Simulation summary

Crystal, System, Theory, Remark, Result
aqueous cleavage of the Si-N bond of Si(NH2)3-NH2 (a cluster model of silicon nitride) by water (helped by acetic acid), "explicit solvation by 3 further H2O, 1 mol dm⁻³ etchant, associative mechanism as an alternative to the lowest route found", r2SCAN-D4/SMD//B3LYP-D4, this method missed its lab check; ωB97M-V's Si-N barriers are far below those from measured etch rates, maximum Gibbs energy rise from the reactants or any minimum to a later transition state at 25 °C 37.1 kJ/mol
cleavage of the Ge–Ge bond in Ge(GeH3)3-GeH3 (Ge cluster model) by F⁻ in aqueous solution, "3 extra explicit H2O, [etchant] = 1 M, direct route, no adduct", LC-ωPBE-D3(BJ)/SMD//B3LYP-D4, this method missed its lab check; ωB97M-V's barriers for Ge and SiGe are far above those from measured etch rates, maximum Gibbs energy rise from the reactants or any minimum to a later transition state at 25 °C 185.8 kJ/mol; common logarithm of the transition-state theory (TST) rate per bond per second in 1 molar etchant at 25 °C -19.8
aqueous Si-O scission with H3PO4 as the etching species (SiF3-OSi(OH)3 cluster for SiO2), "associative attack at 1 molar etchant, with 3 more water molecules included explicitly", ωB97M-V/C-PCM//B3LYP-D4, this method missed its lab check, maximum Gibbs energy rise from the reactants or any minimum to a later transition state at 25 °C 48.8 kJ/mol; common logarithm of the transition-state theory (TST) rate per bond per second in 1 molar etchant at 25 °C 4.2
wet-etch step in which aqueous F⁻ breaks the Si-N bond of the SiCN cluster model Si(CH3)(OH)2-NHSiH3, "associative attack at 1 molar etchant, with 3 more water molecules included explicitly", ωB97M-V/SMD//B3LYP-D4, this method missed its lab check; ωB97M-V's Si-N barriers are far below those from measured etch rates, "maximum Gibbs energy rise from the reactants or any minimum to a later transition state at 25 °C 78.2 kJ/mol; common logarithm of the transition-state theory (TST) rate per bond per second in 1 molar etchant at 25 °C -0.9; log k_2 (Eyring, per bond, k_2 in M⁻¹ s⁻¹, 25 °C, infinite dilution) -0.9"
"reaction in which HF2⁻, accompanied by NH4⁺, splits the Si–N bond of the silicon nitride model fragment Si(NHSiH3)3-NH2 in an aqueous medium", "3 additional explicit water molecules, 1 M preassociated etchant, associative pathway", r2SCAN-D4/SMD//B3LYP-D4, this method missed its lab check; ωB97M-V's Si-N barriers are far below those from measured etch rates, maximum Gibbs energy rise from the reactants or any minimum to a later transition state at 25 °C 32.7 kJ/mol; decadic logarithm of the Eyring–Polanyi rate per bond in s⁻¹ at 25 °C with the pre-formed etchant complex at 1 mol dm⁻³ 7.1
the aqueous cleavage of the Ge-O bond of GeCl2(OH)-OGeH3 (a cluster model of GeO2) by H2O2 (keeping its O-O bond), "3 further explicit waters, etchant at 1 mol/L, associative path", ωB97M-V/C-PCM//B3LYP-D4, this method missed its lab check, maximum Gibbs energy rise from the reactants or any minimum to a later transition state at 25 °C 51.3 kJ/mol; common logarithm of the transition-state theory (TST) rate per bond per second in 1 molar etchant at 25 °C 3.8
"aqueous cleavage of the Si-O bond of SiH-O at a corner of the cage Si4O6, whose other corners bear H (a cluster model of hydrogen silsesquioxane) by HF2⁻", "associative attack at 1 molar etchant, with 3 more water molecules included explicitly", LC-ωPBE-D3(BJ)/SMD//B3LYP-D4, "this method missed its lab check; rough, as its top isn't a saddle", maximum Gibbs energy rise from the reactants or any minimum to a later transition state at 25 °C 34.2 kJ/mol; common logarithm of the transition-state theory (TST) rate per bond per second in 1 molar etchant at 25 °C 6.8
"reaction Si(OSiH3)3-OH + HF + CH3COOH (aq, Si-O cleavage, SiO2 cluster model)", "3 additional explicit water molecules, 1 M preassociated etchant, associative pathway", r2SCAN-D4/SMD//B3LYP-D4, this method missed its lab check, maximum Gibbs energy rise from the reactants or any minimum to a later transition state at 25 °C 45.1 kJ/mol; decadic logarithm of the Eyring–Polanyi rate per bond in s⁻¹ at 25 °C with the pre-formed etchant complex at 1 mol dm⁻³ 4.9